Computed values

CuAu-I ordered In₀.₅Ga₀.₅As, Brᵢ migration, an ordered alloy, path: the lowest for long-range travel within one plane, charge -1
functional: r2SCAN
remark: not checked against measurements
migration barrier at a hydrostatic volumetric strain of -1.5%: 1.050 eV
migration barrier at a hydrostatic volumetric strain of +1.5%: 0.949 eV
activation energy for migration under -2% biaxial strain in the (001) plane: 1.166 eV
activation energy for migration under +2% biaxial strain in the (001) plane: 0.901 eV
migration energy at -1% strain under uniaxial stress along [100] of the tetragonal cell, most favorable orientation: 1.065 eV
migration energy at +1% strain under uniaxial stress along [100] of the tetragonal cell, most favorable orientation: 0.998 eV

β-Si₃N₄(101̄0) with NH₂ at 4.5 × 10¹⁴ cm⁻² and NH at 4.5 × 10¹⁴ cm⁻², reaction N-H* + WF6 → N-WF5* + HF (first ligand exchange), in-plane supercell area of 1.32 nm²
functional: transition-state theory on HSE06-D3(BJ)//r2SCAN+rVV10
remark: r2SCAN+rVV10 missed its lab check on barriers; other bonds change too
log10 of the reaction rate per free site (s⁻¹) from the gas phase at 1 Torr and 200 °C: 4.4
log10 of the reaction rate per free site (s⁻¹) from the gas phase at 1 Torr and 300 °C: 3.7
log10 of the reaction rate per free site (s⁻¹) from the gas phase at 1 Torr and 400 °C: 3.3
base-10 log of the elementary-step rate constant, in s⁻¹, from the adsorbed initial state at 100 °C: 2.5
base-10 log of the elementary-step rate constant, in s⁻¹, from the adsorbed initial state at 200 °C: 4.8
base-10 log of the elementary-step rate constant, in s⁻¹, from the adsorbed initial state at 300 °C: 6.3

amorphous Si₄₀O₇₀ (SiOₓ, x = 1.75), one HF molecule, at the bottleneck of one simulation cell, centered 2.72 Å from the nearest atom of the unperturbed glass, shortest guest–host contact H···O 2.05 Å
functional: rev-vdW-DF2 on r2SCAN+rVV10 geometries
remark: not checked against measurements; the glass is a bond-switching model
overall permeation barrier along the optimal minimum-energy path (MEP) through the glass, referenced to the isolated gas species: -0.17 eV
diffusion energy barrier ΔE_diff (top of the easiest pathway through the glass, with the lowest-energy site as zero): 0.40 eV

N on O's site near the interface of Al2O3 on GaN(0001), 1.8 Å into the amorphous Al2O3 from interface 2, the N face, (000-1), of GaN against Al2O3, at a site bonded to 3 Al
functional: HISS
remark: one site in one model; one charge is only metastable; includes a wider rearrangement of the stack; the same calculation in HSE06 missed its lab check
ε(+3/+2) − E_VBM, GaN: -0.17 eV

hydroxylated hexagonal La₂O₃(0001) (10.0 OH nm⁻²), reaction O-Hf(NMe2)3* + H2O → O-Hf(NMe2)2(OH)* + HNMe2 (co-reactant's ligand exchange; following O-H* + Hf(NMe2)4 → O-Hf(NMe2)3* + HNMe2; the grafted Hf is bonded to one O and two OH of the surface), A = 1.20 nm² per surface cell
functional: r2SCAN+rVV10
remark: this method missed its lab check on barriers; a higher saddle may lie on the way; the saddle covers only a later part of the step; the saddle covers only part of the step
ΔE‡_rev (adsorbed products): 0.01 eV

wurtzite GaN, oxygen–tin complex (O_{N}–Sn_{Ga}), ground-state structure at each charge state q
functional: r2SCAN
remark: not checked against measurements
relaxation volume in charge state 0: 10.1 Å3
rate of change of formation energy with (001) in-plane biaxial tensile strain at charge 0: -214 meV/%
strain sensitivity of the defect formation energy under [100] uniaxial tensile stress, signed minimum over orientations (q = 0): -94 meV/%
dE_f/dε for uniaxial stress ∥ [100] (ε > 0 in tension, q = 0, max. over orientations): -28 meV/%

a-InZnO (In:Zn = 2:1), Zn atom (bonded to 5 O; 2.90 Å from the defect) at interstitial H (charge -1; as H on metal; nearest metals Zn at 1.8 Å, In at 1.9 Å, Zn at 2.3 Å, Zn at 2.9 Å and In at 3.5 Å)
functional: LAK on r2SCAN geometries
remark: such values missed their lab check; a learned potential made the glass; usually not the lowest form at this charge
nuclear quadrupole coupling constant C_Q of ⁶⁷Zn: -22.6 MHz

formation of Al(CH₃)₂* and H* from AlH(CH₃)₂* on the Al/Ir-terminated IrAl(110) slab with CH₃ preadsorbed at a surface density of 7.8 nm⁻², in-plane cell area 1.02 nm²
functional: RPBE//rev-vdW-DF2
remark: the surface itself rearranges; the layer rearranges into a higher form than its reference, and a lower one may exist; any barrier to entering the layer is left out
transition-state energy relative to the gas-phase reactant: 1.94 eV

interstitial O near the interface of HfO₂/SiO₂ on Si(001), 0.6 Å into the Si from interface 1, the upper (001) face of Si against SiO2, bonded to 2 Si at charge 0, bonded to 2 Si at charge -2, Fermi level at the VBM of Si, against O2 molecules
functional: HISS
remark: one site in one model; its rebonding leaves an atom further out short of a bond; its depth differs with its charge; not checked against measurements
E_f (q = -2): 0.88 eV

the gas-phase ligand exchange Ir(cod)Cp + Al(CH3)3 → Ir(CH3)(cod) + Al(CH3)2Cp, cod: 1,5-cyclooctadiene
functional: ωB97M-V//ωB97X-D3(BJ)
remark: not checked against measurements; the saddle lies below the separated products; part of the path wasn't followed, so the barrier may be higher
298 K activation enthalpy for the singlet channel measured from the separated-reactant asymptote: 44.7 kJ/mol

amorphous In-Ga-Zn-O (In:Ga:Zn = 4:2:3), In atom (neighbours O at 2.02, 2.06, 2.14, 2.15 and 2.25 Å; nearest metal In at 3.26 Å; 4.81 Å from the defect) at an O vacancy with one H 3.5 Å away (charge 0; as H on metal; the missing O was bonded to 1 In, 1 Ga and 2 Zn; the metals nearest to the vacant site are In at 1.7 Å, In at 2.2 Å, In at 2.3 Å, Zn at 2.9 Å and Ga at 3.4 Å)
functional: r2SCAN
remark: a learned potential made the glass; this form is never the stable one in HSE06
s-orbital spin population in the atom's PAW sphere: 0.003 electrons
p-projected spin density integrated over the atomic PAW sphere: 0.002 electrons
d-orbital spin population in the atom's PAW sphere: 0.001 electrons

hydroxylated monoclinic ZrO2(-111), with 4.5 bridging OH per nm², surface Zr atom (bonded to 6 O, and to F of the adsorbate; 1.6 Å below the adsorbate-free surface's top heavy atom; one of 2 alike) beside intact adsorbed HfF4, coverage 0.75 per nm²
functional: HSE06 ΔSCF on r2SCAN+rVV10 geometries
remark: its lab check passed, but had no case like this; its calibration, in a metal, may not carry over; a bond of the surface opens; less sure for a transition metal in a compound
Zr 3d5/2 core ionization energy (relative to the vacuum level of the surface with no adsorbate, calibrated using one experimental peak): 186.22 eV